Relaxed structures from a DFT study of Mn substituting for Al at the coincidence interface of Al3Sc(111) with Si-terminated 3C-SiC(111)

They can include metastable forms and reference structures, such as a clean host or a free molecule. Learned potentials proposed many of the starting structures, and made any amorphous part.

A slab (Al71C52MnSc24Si52, net moment 5 μB), relaxed in r2SCAN with the first 42 atoms held:
200
Lattice="11.5584 0 0 -5.7792 10.0099 0 0 0 35.03" pbc="T T F"
Si 0.038 0.011 13.966
Si 3.166 0.738 13.956
Si 6.247 1.494 13.966
Si 9.35 2.297 14.007
Si 0.934 3.042 13.97
Si 4.047 3.822 13.999
Si 7.133 4.646 13.97
Si -1.353 5.386 13.966
Si 1.764 6.127 13.999
Si 4.901 6.952 13.999
Si -3.546 7.731 13.956
Si -0.467 8.432 13.956
Si 2.645 9.213 13.97
C 1.39 1.29 14.541
C 4.519 2.018 14.539
C -3.136 5.917 14.541
C -0.034 6.62 14.539
C 6.227 8.263 14.539
C -2.209 8.97 14.476
C 0.899 9.693 14.541
C 9.83 0.523 14.655
C 7.574 2.768 14.655
C -0.912 3.6 14.655
C 2.263 4.312 14.652
C 5.369 5.163 14.652
C 3.079 7.427 14.652
Al 4.756 1.57 16.538
Al -0.542 6.639 16.538
Al 6.497 8.692 16.538
Al 1.865 1.313 16.568
Al 10.68 1.352 16.554
Al 7.867 1.618 16.554
Al -2.055 3.921 16.554
Sc 6.381 3.928 16.563
Sc 0.688 4.052 16.563
Al -3.393 6.317 16.568
Sc 3.642 8.921 16.563
Al 0.681 9.271 16.568
Al 3.391 4.073 16.657
Al 5.011 6.259 16.657
Al 2.309 6.569 16.657
Sc -2.209 8.97 16.673
Mn 5.345 5.118 4.724
Si 4.036 3.861 6.439
Si 7.092 4.613 6.438
Si 4.912 6.882 6.439
Si 3.131 0.764 6.508
Si 6.235 1.538 6.499
Si 9.341 2.297 6.512
Si 0.907 3.078 6.512
Si -1.33 5.381 6.51
Si 1.806 6.145 6.499
Si -3.553 7.675 6.497
Si -0.428 8.457 6.506
Si 2.687 9.217 6.511
Si -5.76 9.989 6.511
C 9.798 0.499 7.074
C 1.348 1.275 7.073
C 4.456 2.045 7.071
C 7.57 2.812 7.074
C -0.878 3.583 7.074
C 2.24 4.351 7.076
C -3.104 5.884 7.072
C 0.018 6.66 7.067
C 3.133 7.429 7.076
C 6.234 8.196 7.071
C -2.211 8.968 7.06
C 0.906 9.742 7.068
C 5.347 5.118 7.184
Si 9.798 0.499 8.981
Si 1.35 1.276 8.98
Si 4.46 2.045 8.973
Si 7.565 2.811 8.974
Si -0.879 3.586 8.981
Si 2.242 4.356 8.977
Si 5.346 5.117 9.01
Si -3.109 5.886 8.973
Si 0.014 6.662 8.977
Si 3.135 7.425 8.977
Si 6.237 8.194 8.973
Si -2.209 8.969 8.97
Si 0.907 9.738 8.978
C 4.908 0.242 9.567
C 8.024 1.011 9.58
C -0.432 1.792 9.581
C 2.681 2.563 9.582
C 5.792 3.313 9.6
C 8.897 4.088 9.581
C 0.456 4.868 9.582
C 3.565 5.635 9.607
C 6.68 6.402 9.599
C -1.768 7.171 9.567
C 1.356 7.94 9.58
C 4.465 8.713 9.583
C -3.987 9.487 9.568
Si 4.91 0.234 11.462
Si 8.024 1.012 11.475
Si -0.434 1.791 11.476
Si 2.689 2.558 11.478
Si 5.795 3.305 11.484
Si 8.898 4.087 11.475
Si 0.446 4.871 11.478
Si 3.566 5.635 11.493
Si 6.68 6.411 11.483
Si -1.775 7.174 11.462
Si 1.347 7.936 11.477
Si 4.472 8.719 11.478
Si -3.981 9.493 11.463
C 0.018 0.01 12.07
C 3.135 0.768 12.055
C 6.257 1.509 12.075
C 9.35 2.297 12.102
C 0.894 3.084 12.084
C 4.022 3.841 12.102
C 7.118 4.59 12.087
C -1.341 5.368 12.07
C 1.79 6.139 12.103
C 4.896 6.921 12.102
C -3.553 7.692 12.059
C -0.426 8.444 12.055
C 2.701 9.226 12.084
Al 0.628 2.306 18.891
Sc 3.477 2.3 18.895
Al 6.431 2.309 18.887
Sc 9.351 2.297 18.925
Al 7.925 4.747 18.894
Al -0.739 4.821 18.886
Sc 6.507 7.219 18.893
Al -2.154 7.298 18.95
Sc 0.731 7.383 18.9
Al 2.161 9.849 18.891
Al 5.022 9.772 18.885
Al -0.785 9.853 18.949
Al 2.079 4.806 18.96
Al 5.036 4.755 18.962
Al 3.602 7.341 18.959
Al -3.681 9.76 18.95
Sc 0.667 0.624 21.246
Al 3.558 0.628 21.291
Sc 6.465 0.642 21.252
Al 9.353 0.623 21.281
Al -0.759 3.138 21.281
Al 2.104 3.137 21.275
Al 5.007 3.128 21.284
Al 7.899 3.134 21.28
Sc -2.193 5.625 21.252
Sc 3.567 5.637 21.268
Al 6.47 5.613 21.275
Al 0.683 5.652 21.294
Al -3.642 8.125 21.291
Al 5.026 8.13 21.283
Al -0.756 8.15 21.297
Al 2.137 8.154 21.285
Al -0.77 1.464 23.642
Al 2.119 1.465 23.635
Al 5.027 1.458 23.648
Al 7.904 1.468 23.641
Al -2.205 3.967 23.641
Al 3.572 3.96 23.626
Al -3.635 6.463 23.649
Al 5.025 6.47 23.625
Al -5.102 8.971 23.632
Sc 0.68 3.969 23.652
Sc 6.466 3.966 23.654
Al -0.758 6.475 23.661
Al 2.125 6.474 23.66
Sc -2.21 8.975 23.662
Al 0.68 8.973 23.66
Sc 3.568 8.974 23.652
Sc 3.571 2.302 25.944
Sc 6.461 7.305 25.943
Sc 9.347 2.302 25.976
Al 2.124 4.777 26.035
Al 5.05 4.784 26.029
Al 3.593 7.321 26.034
Al -3.658 9.812 26.029
Al 4.98 9.787 26.047
Al 0.68 2.344 26.05
Al 6.462 2.322 26.06
Al -0.75 4.803 26.051
Al 7.887 4.791 26.062
Al -2.214 7.337 26.059
Sc 0.684 7.305 26.058
Al -0.793 9.8 26.059
Al 2.132 9.797 26.052
Sc 0.673 0.638 28.331
Sc 3.626 5.607 28.331
Sc 6.459 0.591 28.364
Al 0.765 5.452 28.426
Sc -2.172 5.661 28.365
Al 2.33 8.162 28.424
Al 9.357 0.635 28.511
Al 3.528 0.675 28.46
Al -0.762 3.128 28.508
Al 2.141 3.112 28.494
Al 5.081 3.124 28.476
Al 7.903 3.138 28.517
Al 6.506 5.592 28.481
Al 5.044 8.14 28.492
Al -3.712 8.157 28.459
